Simulation summary

* amorphous Zn69Sn24Al7 oxide: r2SCAN+rVV10 (remark: a learned potential made the glass) density 5.840 g/cm³, Young's modulus 108 GPa, mean coordination of the cations 4.70, mean bond length 2.006 Å, formation energy -1.75 eV/atom
* melt-quenched amorphous 42.9Al2O3·49.6MgO·7.5La2O3: r2SCAN meta-GGA (remark: a learned potential made the glass) static dielectric constant 11.6
* melt-quenched amorphous Al0.49La0.29Hf0.13Si0.09O1.073N0.358: r2SCAN+rVV10 (remark: a learned potential made the glass) density 5.182 g/cm³, Young's modulus 124 GPa, mean coordination of the cations 5.17, mean bond length 2.133 Å, formation energy -2.91 eV/atom
* melt-quenched amorphous As5Sb25Te45Se25: r2SCAN with HSE06's shift (remark: a learned potential made the glass; this method failed a lab check: Tauc gap, between like materials) computed Tauc gap 0.841 eV
* a-Zr57Ta28Si15: r2SCAN meta-GGA (remark: a learned potential made the glass) density 8.670 g/cm³, mean coordination 12.2, mean bond length 3.082 Å, formation energy -0.132 eV/atom
* amorphous Al48Si47Ti5 oxide: r2SCAN meta-GGA (remark: a learned potential made the glass) formation energy -2.99 eV/atom
* amorphous Si50Y40Ca10 oxide: r2SCAN meta-GGA (remark: a learned potential made the glass) static dielectric constant 10.5
* melt-quenched amorphous 34.2La2O3·56.4ZrO2·9.4GeO2: r2SCAN with HSE06's shift (remark: a learned potential made the glass) computed Tauc gap 5.19 eV, refractive index at 633 nm 2.067
* melt-quenched amorphous 75.8SiO2·18B2O3·6.2Na2O: r2SCAN+rVV10 (remark: a learned potential made the glass) density 2.152 g/cm³, Young's modulus 46.8 GPa, mean coordination of the cations 3.88, mean bond length 1.680 Å, formation energy -2.81 eV/atom
* amorphous Si52Al30Y18 oxynitride with 34% N: r2SCAN meta-GGA (remark: a learned potential made the glass) formation energy -2.447 eV/atom
* melt-quenched amorphous (HfO2)0.7(TeO2)0.3: r2SCAN meta-GGA (remark: a learned potential made the glass) static dielectric constant 18.4
* amorphous As22Ge10Sb10Te58: r2SCAN with HSE06's shift (remark: a learned potential made the glass; this method failed a lab check: Tauc gap, between like materials) computed Tauc gap 0.668 eV